DFT results

natrite (Na₂CO₃), +2% biaxial strain in (010), no Poisson relaxation by r²SCAN => mean electron effective mass 0.61 electron masses
SiO₂ (I4̄m2), (100) plane strained biaxially by +0.75% by WC => mean electron effective mass 0.89 electron masses [experiment: SiO2 (amorphous): electron mass = 0.5 m_e (film, tunnelling effective mass, thermally grown thin oxide, Fowler-Nordheim tunnelling)]
ordered W₀.₅Mo₀.₅S₂ (P6̄m2), sheared by +5.4% between the [11̄00] and [0001] axes by GFN1-xTB (tight binding) (remark: doubtful: it relaxed to a cell whose proportions differ from the given one's by over 8%) => mean electron effective mass 0.85 electron masses
InGa5N6 (R3), -0.8% biaxial strain in the (11-20) plane by rev-vdW-DF2 => mean electron effective mass 0.12 electron masses
Sn₂HfS₆ (P3̄m1), (0001) plane strained biaxially by -3% by PBE+D3(BJ) => mean electron effective mass 0.47 electron masses
MgScGaO₄ (R3m) by WC => mean electron effective mass 0.41 electron masses
BN (F-43m), at 1.5 GPa by GFN1-xTB (tight binding) => mean electron effective mass 0.91 electron masses
ordered GaP₀.₅As₀.₅ (P3m1), fixed Al₂PAs cell by r²SCAN => mean electron effective mass 0.15 electron masses
4H-ZnS (P63mc), +1.5% biaxial strain in the (0001) plane, other dimensions held by PBEsol+U => mean electron effective mass 0.17 electron masses [experiment: unstrained ZnS (hexagonal (C6v)): electron mass = 0.28 m_e (single crystal)]
spinel CdAl₂Se₄, fixed CdCr₂Se₄ cell by GGA-PBE => mean electron effective mass 0.09 electron masses
ordered MoSe₁.₇₅S₀.₂₅, 2D form, +1% in-plane biaxial strain by GGA-PBE => mean electron effective mass 0.52 electron masses
ordered Ga₀.₆₂₅Al₀.₃₇₅N (Cm), (001) plane strained biaxially by +1.2% by GGA-PBE => mean electron effective mass 0.21 electron masses
ordered Mo₀.₅W₀.₅Te₂ (C2/m), +3.6% axial strain along [010] at fixed cross-section by LDA (remark: doubtful) => mean electron effective mass 0.61 electron masses
ordered Ge₀.₂₅Si₀.₇₅O₂ (C2), ε_[010] = -1%, uniaxial by GGA-PBEsol => mean electron effective mass 0.59 electron masses
cubic LaAlO3 (Pm-3m), -3% uniaxial strain along [110] by PBE+D3 => mean electron effective mass 0.52 electron masses
V₂Mo₂O₁₁ (R3̄m), ε_[0001] = -0.5%, uniaxial by r2SCAN+D3(BJ)-ATM => mean electron effective mass 0.70 electron masses
Sc2In2AlN5 (Imm2) by LDA => mean electron effective mass 0.36 electron masses
In₂Al₂S₅O (C2), ε_[100] = +2%, uniaxial by GGA-PBEsol => mean electron effective mass 0.14 electron masses
ScIn₂GaN₄ (P3m1), (0001) plane strained biaxially by -1.2% by WC => mean electron effective mass 0.14 electron masses
In₃GaSe₂S₂ (P3m1) by LDA => mean electron effective mass 0.08 electron masses
BaSrHfZrO₆ (P2/m), under an applied pressure of 4 GPa by GGA-PBE => mean electron effective mass 0.52 electron masses
Ba₂HfPbO₆ (P4/mmm) by PW91 => mean electron effective mass 0.17 electron masses
SrBa₂F₆ (P3̄m1), sheared by +3.38% between the [0001] and [112̄0] axes by optB88-vdW => mean electron effective mass 0.48 electron masses
KH₂PO₃Te (Cm) by r²SCAN => mean electron effective mass 0.68 electron masses